Relaxed structures from a DFT study of a Ge vacancy near the interface of SiO2 on Ge(001)

They can include metastable forms and reference structures, such as a clean host or a free molecule. Learned potentials proposed many of the starting structures, and made any amorphous part.

A periodic cell (Ge95H4O71Si30, charge +4), relaxed in r2SCAN:
200
Lattice="11.3532 0 0 0 11.3532 0 -0.0758 -0.4005 28.642" pbc="T T T"
O 8.103 7.948 0.089
O 0.031 5.635 0.398
O 5.655 11.171 0.426
Ge 9.895 10.086 0.544
Ge 10.279 4.338 0.841
Ge 6.917 6.859 0.788
Ge 6.708 1.116 0.991
Ge 2.073 1.832 1.096
Ge 3.727 3.688 1.053
Ge 1.176 6.755 1.139
Ge 4.548 9.992 1.097
Ge 8.456 5.464 2.197
Ge 11.193 8.555 2.163
Ge 8.496 11.234 2.225
Ge 0.085 2.691 2.318
Ge 5.507 2.71 2.414
Ge 5.693 8.284 2.429
Ge 2.873 11.272 2.441
Ge 2.766 5.436 2.458
Ge 9.854 7.011 3.594
Ge 9.919 1.283 3.658
Ge 7.073 4.093 3.692
Ge 1.354 9.79 3.671
Ge 7.152 9.778 3.72
Ge 4.211 6.902 3.777
Ge 4.27 1.249 3.909
Ge 1.352 4.09 3.883
Ge 8.506 2.685 5.141
Ge 11.332 11.221 5.149
Ge 5.675 5.5 5.188
Ge 11.257 5.603 5.169
Ge 2.774 8.373 5.153
Ge 8.525 8.351 5.199
Ge 5.719 11.159 5.246
Ge 2.818 2.684 5.309
Ge 1.387 1.236 6.626
Ge 7.126 1.268 6.616
Ge 9.888 4.135 6.571
Ge 7.077 6.935 6.591
Ge 1.375 6.967 6.604
Ge 4.222 9.754 6.587
Ge 9.944 9.787 6.599
Ge 4.272 4.118 6.656
Ge -0.006 2.723 7.995
Ge 8.486 5.522 8.044
Ge 2.827 5.559 8.049
Ge 5.648 8.348 8.016
Ge 5.687 2.667 8.071
Ge -0.009 8.38 8.079
Ge 2.811 11.164 8.053
Ge 8.53 11.199 8.051
Ge 9.973 1.294 9.411
Ge 1.434 4.096 9.441
Ge 7.061 9.768 9.426
Ge 4.234 1.236 9.453
Ge 7.096 4.107 9.489
Ge 9.91 6.931 9.464
Ge 4.241 6.985 9.482
Ge 1.409 9.778 9.528
Ge 0.006 -0.072 10.914
Ge 2.839 2.665 10.9
Ge 8.586 2.675 10.87
Ge 0.022 5.513 10.866
Ge 5.644 5.533 10.9
Ge 8.473 8.365 10.873
Ge 5.63 11.15 10.887
Ge 2.845 8.382 10.994
Ge 7.134 1.216 12.178
Ge 9.887 9.845 12.227
Ge 4.266 4.08 12.306
Ge 10.033 4.053 12.307
Ge 1.452 6.855 12.334
Ge 7.033 6.972 12.31
Ge 1.441 1.291 12.399
Ge 4.202 9.867 12.463
Ge 5.887 2.711 13.601
Ge 8.588 5.539 13.608
Ge 0.058 8.498 13.568
Ge 8.391 11.141 13.748
Ge 2.761 5.289 13.85
Ge 5.566 8.309 13.836
Ge 0.028 2.656 13.93
Ge 2.888 0.11 14.03
Ge 10.005 7.023 14.853
Ge 7.33 4.069 15.037
Ge 9.832 1.18 15.135
Ge 4.094 6.824 15.161
Ge 1.45 9.763 15.173
Ge 6.906 9.804 15.225
Ge 4.501 1.849 15.393
Ge 1.307 4.031 15.653
O 4.394 3.473 16.247
Ge 5.41 4.984 16.283
Ge 8.603 8.368 16.3
Ge 0.343 6.216 16.394
Ge 2.259 7.825 16.509
Ge 8.994 2.991 16.597
Ge 10.921 10.759 16.568
Ge 5.605 0.05 16.683
H 10.129 4.006 16.723
O 9.883 9.396 16.957
O 1.835 3.02 17.083
O 6.945 0.889 17.464
O 7.987 7.309 17.556
O 5.953 5.631 17.84
O 10.72 6.249 17.875
H 2.602 8.205 17.944
O 4.589 10.637 17.919
O 5.576 8.244 18.009
O 11.153 -0.004 18.191
O 8.605 2.638 18.271
Si 6.613 7.039 18.368
Si 2.132 3.542 18.636
Si 7.221 1.898 18.717
O 1.381 4.968 18.67
O 6.079 3.009 18.845
O 3.686 3.829 18.959
Si 5.078 9.473 18.96
Si 0.099 5.764 19.252
O 8.802 10.479 19.303
Si 10.383 10.78 19.521
O 1.587 2.589 19.841
Si 5.024 3.69 19.857
O 3.896 8.961 19.907
O 6.289 9.993 19.864
O 0.697 7.037 20.013
O 6.913 7.076 19.963
O 11.026 9.401 20.004
O 7.287 1.075 20.087
O 10.439 4.843 20.082
Si 7.571 10.846 20.292
O 5.478 5.108 20.447
O 10.555 0.571 20.613
Si 0.419 8.339 20.919
Si 6.702 5.917 21.097
O 4.868 2.827 21.207
O 8.053 5.055 21.153
O 9.241 2.766 21.264
Si 9.488 4.362 21.3
Si 3.341 8.449 21.341
Si 1.548 2.975 21.444
O 3.319 6.828 21.372
O 1.814 8.971 21.443
O 1.67 4.616 21.46
Si 10.251 1.61 21.788
O 7.91 10.586 21.84
O 0.256 2.367 22.155
O 10.943 7.823 22.208
Si 2.599 5.687 22.28
O 2.716 2.398 22.394
O 4.233 9.044 22.549
Si 4.105 3.193 22.602
O 6.34 6.392 22.611
O 10.256 4.727 22.682
O 3.775 4.761 22.904
O 9.667 0.788 23.056
Si 8.21 0.101 23.182
O 7.159 1.316 23.343
O 1.654 6.476 23.339
O 4.854 0.12 23.423
Si 0.321 7.379 23.594
O 4.982 2.702 23.847
Si 4.383 9.996 23.847
Si 5.729 1.301 24.081
O 8.244 5.364 24.102
Si 7 6.374 24.101
Si 9.839 5.185 24.167
O 0.685 8.757 24.335
O 7.552 7.856 24.409
O 8.032 10.444 24.434
O 10.632 6.55 24.503
O 2.95 10.163 24.56
O 5.531 9.435 24.859
Si 7.127 9.263 25.063
Si 1.725 9.463 25.312
O 10.138 4.134 25.37
O 6.09 5.86 25.373
O 5.946 1.116 25.689
O 8.201 2.473 26.044
O 0.899 10.539 26.221
O 2.363 8.32 26.274
Si 9.125 3.705 26.549
Si 6.741 2.123 26.665
Si 6.487 5.056 26.732
H 9.582 7.684 26.661
O 7.513 9.199 26.659
O 5.916 3.535 26.763
O 8.114 4.951 26.931
Si 8.64 8.426 27.518
Si 0.916 10.825 27.803
O 9.876 3.242 27.914
Si 2.525 8.309 27.861
O 1.773 0.821 28.091
O 7.022 1.52 28.137
O 5.918 5.816 28.074
H 4.027 3.643 28.268
O 4.035 8.678 28.306
O 2.078 6.871 28.42
O 1.576 9.49 28.51
O 10.854 -0.341 28.578

A periodic cell (Ge95H4O71Si30, charge -1, net moment 1 μB), relaxed in r2SCAN:
200
Lattice="11.3532 0 0 0 11.3532 0 -0.0758 -0.4005 28.642" pbc="T T T"
O 0.015 5.622 0.393
O 5.673 11.128 0.421
Ge 9.886 10.047 0.654
Ge 6.922 6.837 0.843
Ge 10.283 4.317 0.909
Ge 6.7 1.086 1.022
Ge 3.69 3.636 1.113
Ge 4.549 9.974 1.146
Ge 2.046 1.795 1.171
Ge 1.165 6.719 1.183
Ge 8.459 5.435 2.181
Ge 11.212 8.514 2.198
Ge 0.08 2.687 2.338
Ge 8.477 11.241 2.256
Ge 5.505 2.666 2.42
Ge 5.682 8.271 2.419
Ge 2.894 11.24 2.443
Ge 2.741 5.41 2.486
Ge 9.853 6.967 3.634
Ge 9.927 1.264 3.697
Ge 7.069 4.066 3.702
Ge 1.366 9.775 3.705
Ge 4.213 6.873 3.795
Ge 7.151 9.742 3.759
Ge 4.271 1.213 3.947
Ge 1.354 4.054 3.938
Ge 8.497 2.662 5.141
Ge 5.676 5.471 5.181
Ge 11.257 5.562 5.173
Ge 2.774 8.333 5.154
Ge 8.521 8.317 5.189
Ge 5.719 11.124 5.243
Ge 11.327 11.184 5.157
Ge 2.815 2.631 5.308
Ge 7.124 1.233 6.623
Ge 9.88 4.103 6.591
Ge 1.371 6.926 6.615
Ge 7.074 6.907 6.601
Ge 4.216 9.724 6.599
Ge 9.94 9.739 6.608
Ge 1.373 1.202 6.652
Ge 4.274 4.069 6.652
Ge 11.326 2.682 8.007
Ge 2.822 5.5 8.024
Ge 8.472 5.486 8.041
Ge 5.638 8.311 8.008
Ge 8.529 11.161 8.033
Ge 5.683 2.628 8.065
Ge -0.015 8.337 8.071
Ge 2.802 11.128 8.053
Ge 9.943 1.251 9.431
Ge 7.058 9.739 9.417
Ge 4.232 1.196 9.464
Ge 1.431 4.051 9.452
Ge 7.093 4.066 9.496
Ge 4.229 6.923 9.454
Ge 9.908 6.883 9.473
Ge 1.396 9.733 9.526
Ge 8.465 8.334 10.848
Ge 0.002 -0.112 10.893
Ge 2.832 2.614 10.904
Ge 8.537 2.619 10.883
Ge 0.01 5.452 10.873
Ge 5.629 5.494 10.863
Ge 2.835 8.308 10.93
Ge 5.628 11.104 10.878
Ge 7.082 1.177 12.241
Ge 9.875 9.809 12.216
Ge 4.288 4.03 12.3
Ge 10.026 3.975 12.324
Ge 1.429 6.829 12.328
Ge 7.037 6.922 12.279
Ge 1.467 1.196 12.411
Ge 4.196 9.763 12.393
Ge 8.563 5.482 13.538
Ge 0.019 8.445 13.538
Ge 5.79 2.645 13.671
Ge 8.4 11.116 13.72
Ge 2.799 5.289 13.79
Ge 5.576 8.28 13.778
Ge 2.971 -0.027 13.946
Ge 0.051 2.553 13.908
Ge 9.922 6.989 14.807
Ge 7.279 4.083 15.014
Ge 1.443 9.72 15.114
Ge 9.857 1.088 15.188
Ge 4.13 6.803 15.154
Ge 6.876 9.808 15.196
Ge 4.235 2.005 15.468
Ge 1.354 4.02 15.561
Ge 5.483 5.088 16.278
Ge 0.333 6.176 16.258
Ge 8.579 8.382 16.293
Ge 8.944 2.959 16.428
O 4.442 3.635 16.372
Ge 2.249 7.792 16.38
Ge 10.995 10.678 16.482
Ge 5.479 0.129 16.555
H 10.103 3.948 16.567
O 9.955 9.305 16.902
O 1.855 3.18 17.146
O 6.86 0.831 17.451
O 8.012 7.466 17.704
O 10.727 6.142 17.779
H 2.54 8.125 17.84
O 4.502 10.646 17.832
O 6.039 5.672 17.894
O 5.513 8.249 17.987
O 8.569 2.645 18.146
O 11.302 -0.237 18.181
Si 6.602 7.108 18.399
Si 7.226 1.885 18.621
Si 2.2 3.722 18.649
O 1.513 5.176 18.79
O 6.065 2.964 18.851
Si 5.026 9.521 18.868
O 3.743 3.997 19.052
Si 0.127 5.897 19.182
O 8.827 10.422 19.225
Si 10.384 10.84 19.476
O 6.261 10.064 19.739
O 1.644 2.729 19.835
O 0.535 7.314 19.834
Si 5.087 3.694 19.878
O 3.901 9.025 19.912
O 7.389 1.09 20.019
O 6.778 7.191 20.03
O 10.572 4.976 20.141
Si 7.58 10.845 20.169
O 10.375 0.871 20.293
O 10.953 9.695 20.45
O 5.7 4.997 20.578
Si 0.4 8.433 20.976
O 4.814 2.782 21.192
O 8.254 5.425 21.227
Si 6.769 6.025 21.16
O 9.178 2.989 21.268
Si 9.584 4.553 21.338
Si 3.371 8.467 21.323
Si 1.532 3.055 21.43
O 3.348 6.838 21.351
O 1.658 4.689 21.546
O 1.845 8.966 21.478
Si 10.162 1.746 21.607
O 7.852 10.552 21.737
O 0.209 2.4 22.036
O 11.039 7.712 22.244
Si 2.659 5.718 22.309
O 2.659 2.458 22.43
Si 4.095 3.185 22.589
O 4.258 9.027 22.56
O 6.374 6.439 22.694
O 9.625 0.817 22.827
O 10.357 4.768 22.753
O 3.84 4.769 22.886
Si 8.193 0.099 23.04
O 7.139 1.307 23.258
O 4.845 0.112 23.418
O 1.794 6.515 23.431
Si 0.418 7.364 23.649
O 4.965 2.68 23.836
Si 4.425 9.976 23.858
Si 5.74 1.291 24.054
O 8.323 5.404 24.144
Si 9.914 5.197 24.24
Si 7.065 6.4 24.171
O 0.733 8.783 24.335
O 8.091 10.464 24.318
O 7.64 7.875 24.477
O 10.752 6.536 24.59
O 3.015 10.12 24.618
O 5.617 9.448 24.831
Si 7.219 9.317 25.058
O 10.177 4.117 25.42
O 6.156 5.873 25.429
Si 1.761 9.45 25.362
O 6.005 1.096 25.647
O 8.249 2.439 26.057
O 0.937 10.537 26.244
O 2.349 8.277 26.308
Si 9.163 3.666 26.605
O 7.625 9.352 26.636
Si 6.779 2.089 26.668
O 5.952 3.502 26.711
H 9.616 7.785 26.684
Si 6.518 5.025 26.788
O 8.145 4.908 26.959
Si 8.658 8.491 27.561
Si 0.899 10.8 27.846
Si 2.514 8.276 27.909
O 9.905 3.199 27.956
O 1.75 0.788 28.137
O 7.011 1.473 28.127
O 5.918 5.711 28.135
H 3.967 3.573 28.315
O 4.014 8.682 28.32
O 2.082 6.833 28.449
O 1.537 9.444 28.524
O 10.813 -0.393 28.56
O 7.912 7.503 28.576

A periodic cell (Ge95H4O71Si30, charge -1, net moment 1 μB), relaxed in r2SCAN:
200
Lattice="11.3532 0 0 0 11.3532 0 -0.0758 -0.4005 28.642" pbc="T T T"
O 0.023 5.63 0.375
O 5.671 11.14 0.404
Ge 9.853 10.055 0.646
Ge 6.93 6.847 0.831
Ge 10.284 4.332 0.886
Ge 6.706 1.083 1.024
Ge 3.689 3.647 1.095
Ge 4.542 9.987 1.125
Ge 2.043 1.811 1.163
Ge 1.166 6.739 1.153
Ge 8.461 5.441 2.169
Ge 11.203 8.522 2.177
Ge 0.077 2.7 2.321
Ge 8.467 11.24 2.266
Ge 5.507 2.677 2.398
Ge 5.686 8.287 2.396
Ge 2.891 11.25 2.426
Ge 2.746 5.43 2.457
Ge 9.859 6.971 3.62
Ge 9.934 1.27 3.681
Ge 7.074 4.067 3.687
Ge 1.366 9.78 3.683
Ge 4.224 6.88 3.771
Ge 7.148 9.742 3.756
Ge 4.276 1.22 3.925
Ge 1.361 4.07 3.912
Ge 8.505 2.664 5.125
Ge 2.78 8.336 5.13
Ge 11.337 11.191 5.138
Ge 5.683 5.477 5.163
Ge 11.266 5.565 5.157
Ge 8.528 8.318 5.176
Ge 5.718 11.129 5.228
Ge 2.825 2.645 5.282
Ge 1.386 1.214 6.625
Ge 7.13 1.233 6.602
Ge 4.284 4.074 6.637
Ge 9.891 4.103 6.573
Ge 1.385 6.926 6.596
Ge 7.087 6.904 6.587
Ge 4.223 9.722 6.579
Ge 9.954 9.743 6.588
Ge 5.707 2.639 8.046
Ge -0.014 2.683 7.987
Ge 2.826 5.494 8.012
Ge 8.494 5.49 8.025
Ge 0 8.335 8.048
Ge 5.646 8.304 7.989
Ge 2.817 11.141 8.02
Ge 8.532 11.156 8.008
Ge 4.253 1.2 9.428
Ge 9.95 1.245 9.398
Ge 1.424 4.055 9.447
Ge 4.25 6.903 9.438
Ge 7.08 9.72 9.396
Ge 7.125 4.07 9.482
Ge 9.932 6.883 9.462
Ge 1.421 9.738 9.482
Ge -0.017 -0.152 10.841
Ge 8.478 8.31 10.842
Ge 5.673 11.121 10.83
Ge 2.854 2.618 10.863
Ge 8.594 2.642 10.866
Ge 0.028 5.476 10.891
Ge 5.657 5.477 10.858
Ge 2.849 8.304 10.881
Ge 7.139 1.185 12.191
Ge 9.882 9.777 12.221
Ge 1.411 1.212 12.302
Ge 4.263 4.054 12.28
Ge 1.476 6.866 12.324
Ge 7.065 6.9 12.296
Ge 4.285 9.704 12.305
Ge 10.036 4.009 12.36
Ge 5.768 2.606 13.58
Ge 8.504 5.431 13.637
Ge -0.01 8.386 13.562
Ge 2.808 11.098 13.681
Ge 8.441 11.132 13.697
Ge 2.776 5.29 13.781
Ge 5.638 8.274 13.793
Ge 0.111 2.589 13.879
Ge 4.143 1.379 14.93
Ge 9.994 6.864 14.907
Ge 9.899 1.146 15.114
Ge 7.116 3.989 15.085
Ge 4.181 6.785 15.149
Ge 1.435 9.651 15.129
Ge 6.995 9.775 15.197
O 3.269 2.875 15.332
Ge 1.641 3.681 15.628
Ge 0.47 5.956 16.298
Ge 8.757 8.43 16.342
Ge 8.897 2.939 16.404
Ge 2.283 7.722 16.381
Ge 5.464 -0.023 16.517
H 10.001 3.991 16.548
Ge 5.535 5.186 16.519
Ge 11.098 10.842 16.456
O 10.099 9.443 16.839
O 1.654 2.896 17.346
O 6.578 1.063 17.367
O 6.708 5.826 17.731
O 10.804 6.144 17.794
H 2.579 8.121 17.828
O 4.543 10.511 17.829
O 8.256 7.931 17.961
O 8.546 2.545 18.115
O 5.596 8.115 18.148
O -0.027 -0.019 18.156
Si 6.92 7.229 18.503
Si 7.112 1.976 18.587
Si 2.079 3.496 18.773
O 6.131 3.212 18.892
O 1.405 4.947 18.922
Si 5.086 9.444 18.918
O 3.67 3.79 18.981
Si 0.07 5.783 19.233
O 8.858 10.725 19.171
Si 10.457 10.868 19.434
O 6.352 10.017 19.728
Si 5.013 3.809 19.865
O 7.162 1.143 19.97
O 0.618 7.098 19.979
O 3.942 9.023 19.968
O 1.641 2.582 20.061
O 10.337 4.969 20.107
O 7.101 7.144 20.132
O 10.895 9.45 20.055
Si 7.582 10.948 20.138
O 5.424 5.29 20.36
O 10.703 0.618 20.581
Si 0.362 8.386 20.891
Si 6.695 5.934 21.13
O 9.333 2.754 21.228
O 7.938 4.913 21.228
O 4.891 3.014 21.27
Si 9.446 4.363 21.301
Si 3.302 8.508 21.348
O 3.264 6.883 21.423
O 1.771 9.028 21.388
Si 1.573 3.001 21.628
O 1.637 4.643 21.663
O 7.923 10.654 21.689
Si 10.325 1.599 21.778
O 10.949 7.846 22.22
O 0.29 2.338 22.32
Si 2.59 5.757 22.378
O 2.779 2.476 22.567
O 4.147 9.105 22.597
Si 4.158 3.308 22.688
O 10.201 4.728 22.697
O 6.302 6.349 22.662
O 9.669 0.753 23.001
O 3.798 4.866 23.008
Si 8.198 0.09 23.074
O 7.155 1.308 23.277
O 1.672 6.57 23.44
O 4.806 0.192 23.451
Si 0.303 7.439 23.62
O 5.079 2.778 23.886
Si 4.332 10.065 23.884
Si 5.761 1.332 24.08
O 8.229 5.389 24.144
Si 9.82 5.203 24.186
Si 6.95 6.35 24.16
O 0.64 8.83 24.349
O 7.997 10.401 24.292
O 10.614 6.577 24.498
O 7.458 7.846 24.462
O 2.907 10.233 24.613
O 5.5 9.499 24.868
Si 7.099 9.296 25.061
O 10.141 4.156 25.383
O 6.061 5.805 25.426
Si 1.679 9.511 25.358
O 6.013 1.095 25.668
O 8.241 2.459 26.044
O 2.317 8.346 26.282
O 0.843 10.572 26.257
Si 9.147 3.697 26.581
H 9.603 7.852 26.63
O 7.543 9.323 26.629
Si 6.796 2.079 26.692
O 5.944 3.474 26.785
Si 6.481 5.009 26.799
O 8.113 4.924 26.939
Si 8.631 8.505 27.533
O 9.904 3.235 27.924
Si 2.49 8.315 27.882
Si 0.857 10.831 27.858
O 1.719 0.815 28.129
O 7.081 1.437 28.13
O 5.9 5.726 28.139
H 3.956 3.573 28.292
O 3.993 8.708 28.296
O 2.056 6.865 28.404
O 7.95 7.467 28.543
O 1.515 9.476 28.516
O 10.784 -0.364 28.598

A periodic cell (Ge95H4O71Si30, charge -2), relaxed in r2SCAN:
200
Lattice="11.3532 0 0 0 11.3532 0 -0.0758 -0.4005 28.642" pbc="T T T"
O 0.015 5.627 0.369
O 5.663 11.145 0.392
Ge 9.846 10.044 0.664
Ge 6.938 6.843 0.828
Ge 10.284 4.324 0.893
Ge 6.702 1.081 1.024
Ge 3.675 3.639 1.09
Ge 4.54 9.989 1.116
Ge 2.031 1.799 1.154
Ge 1.157 6.727 1.167
Ge 8.462 5.441 2.171
Ge 11.198 8.515 2.188
Ge 0.073 2.695 2.324
Ge 8.46 11.242 2.273
Ge 5.496 2.675 2.394
Ge 5.685 8.29 2.382
Ge 2.885 11.245 2.421
Ge 2.735 5.417 2.465
Ge 9.85 6.968 3.63
Ge 9.924 1.275 3.685
Ge 7.061 4.071 3.682
Ge 1.359 9.782 3.684
Ge 4.216 6.888 3.758
Ge 7.135 9.742 3.758
Ge 4.264 1.218 3.925
Ge 1.349 4.062 3.921
Ge 8.491 2.669 5.124
Ge 5.671 5.489 5.149
Ge 2.771 8.339 5.127
Ge 11.325 11.194 5.136
Ge 11.253 5.563 5.165
Ge 8.511 8.318 5.179
Ge 5.706 11.129 5.232
Ge 2.809 2.637 5.287
Ge 1.365 1.212 6.635
Ge 7.117 1.24 6.602
Ge 4.263 4.093 6.613
Ge 9.87 4.106 6.583
Ge 1.372 6.934 6.594
Ge 7.068 6.905 6.59
Ge 4.206 9.723 6.585
Ge 9.936 9.752 6.58
Ge 5.689 2.673 8.016
Ge 11.311 2.681 8.001
Ge 2.806 5.497 8.007
Ge 8.472 5.494 8.037
Ge -0.022 8.347 8.037
Ge 5.624 8.3 7.995
Ge 2.798 11.14 8.03
Ge 8.522 11.163 8.008
Ge 4.232 1.254 9.391
Ge 9.916 1.255 9.424
Ge 4.223 6.893 9.447
Ge 7.06 9.73 9.382
Ge 1.4 4.065 9.45
Ge 7.09 4.076 9.492
Ge 9.916 6.9 9.457
Ge 1.387 9.738 9.491
Ge 8.45 8.312 10.834
Ge 5.668 11.196 10.761
Ge -0.025 -0.128 10.862
Ge 2.83 2.636 10.869
Ge 8.534 2.642 10.894
Ge -0.014 5.47 10.894
Ge 5.621 5.471 10.886
Ge 2.814 8.291 10.885
Ge 7.058 1.219 12.241
Ge 4.228 9.826 12.168
Ge 9.86 9.787 12.198
Ge 1.425 1.225 12.334
Ge 4.284 3.985 12.333
Ge 7.039 6.903 12.296
Ge 9.963 4.04 12.373
Ge 1.43 6.834 12.353
Ge 11.297 8.391 13.558
Ge 5.623 8.472 13.585
Ge 2.898 -0.169 13.716
Ge 8.396 5.389 13.704
Ge 8.432 11.159 13.675
Ge 5.655 2.506 13.761
Ge 2.868 5.323 13.828
Ge 0.088 2.632 13.871
Ge 9.882 6.908 14.88
Ge 4.151 7.106 14.954
Ge 1.415 9.713 15.047
Ge 9.891 1.176 15.103
Ge 6.952 9.824 15.148
Ge 3.885 1.513 15.234
Ge 7.005 3.989 15.204
Ge 1.452 4.003 15.584
O 5.633 6.621 15.789
Ge 0.372 6.151 16.294
Ge 2.251 7.836 16.347
Ge 8.663 8.473 16.324
Ge 8.859 2.939 16.379
Ge 11.076 10.852 16.399
Ge 5.393 -0.028 16.456
H 9.992 3.957 16.578
O 10.061 9.458 16.746
Ge 5.528 5.16 16.91
O 2.007 3.118 17.151
O 6.526 0.991 17.385
O 4.589 10.334 17.743
O 10.755 6.207 17.82
H 2.54 8.208 17.801
O 6.971 5.72 17.951
O 8.238 8.048 17.98
O -0.036 -0.049 18.117
O 8.538 2.468 18.084
O 5.61 7.942 18.334
Si 7.101 1.924 18.564
Si 7.034 7.179 18.596
Si 2.169 3.59 18.694
O 1.407 4.996 18.811
O 6.129 3.167 18.891
Si 5.109 9.356 18.917
O 3.678 3.832 19.224
Si 0.08 5.799 19.22
O 8.858 10.681 19.166
Si 10.457 10.829 19.396
O 6.341 10.001 19.733
O 1.553 2.611 19.87
Si 5.118 3.837 19.926
O 7.18 1.118 19.965
O 0.659 7.079 20.002
O 3.921 9.049 19.974
O 10.923 9.416 20.017
O 10.384 4.965 20.121
Si 7.581 10.92 20.127
O 7.279 7.174 20.237
O 5.53 5.33 20.384
O 10.711 0.563 20.558
Si 0.372 8.373 20.893
O 9.385 2.739 21.193
Si 6.794 5.955 21.178
O 5.129 3.055 21.348
Si 9.502 4.342 21.313
O 8 4.894 21.302
Si 3.309 8.484 21.34
O 3.281 6.855 21.394
O 1.775 9.002 21.421
Si 1.598 2.973 21.459
O 1.651 4.613 21.568
Si 10.361 1.571 21.737
O 7.928 10.651 21.686
O 0.362 2.289 22.225
O 10.937 7.838 22.215
O 2.862 2.426 22.304
Si 2.59 5.715 22.318
Si 4.195 3.274 22.646
O 4.158 9.046 22.607
O 10.257 4.672 22.723
O 6.353 6.351 22.708
O 9.681 0.768 22.979
O 3.774 4.813 22.981
Si 8.207 0.103 23.056
O 7.153 1.313 23.282
O 4.839 0.13 23.448
O 1.662 6.515 23.382
Si 0.317 7.409 23.597
O 4.986 2.704 23.922
Si 4.364 10.007 23.886
Si 5.754 1.298 24.083
Si 9.862 5.168 24.202
O 8.272 5.362 24.174
Si 7.009 6.345 24.195
O 0.68 8.794 24.328
O 8.017 10.409 24.277
O 10.645 6.551 24.5
O 7.543 7.834 24.505
O 2.949 10.184 24.638
O 5.541 9.444 24.86
Si 7.146 9.293 25.059
O 10.177 4.13 25.41
Si 1.701 9.47 25.356
O 6.106 5.809 25.454
O 6.03 1.064 25.67
O 8.263 2.432 26.044
O 0.859 10.537 26.245
O 2.309 8.297 26.29
Si 9.168 3.666 26.594
H 9.644 7.887 26.642
O 7.583 9.36 26.629
Si 6.812 2.057 26.685
O 5.961 3.453 26.762
Si 6.504 4.985 26.816
O 8.134 4.888 26.963
Si 8.644 8.511 27.535
Si 0.853 10.805 27.847
O 9.92 3.2 27.939
Si 2.491 8.294 27.889
O 1.708 0.793 28.12
O 7.092 1.431 28.131
O 5.907 5.673 28.163
H 3.939 3.571 28.287
O 3.993 8.711 28.283
O 2.075 6.848 28.433
O 7.928 7.429 28.47
O 1.51 9.453 28.513
O 10.775 -0.392 28.573
